Simulation summary

Calculations on Br* on clean NiAl(110) (coverage of 1.08 × 10¹⁴ cm⁻²) with RPBE yield a shortest bond from adsorbate Br to surface Al of 2.55 Å.
Calculations on Al(CH<sub>3</sub>CH(CH<sub>2</sub>)CH<sub>3</sub>)3Br on Al-terminated γ-TiAl(110) with rev-vdW-DF2 yield a shortest bond from adsorbate Br to surface Al of 2.50 Å, a Al-Br bond length within the adsorbate of 2.61 Å, a longest Al-C bond length within the adsorbate of 2.04 Å and a longest C-C bond length within the adsorbate of 1.54 Å.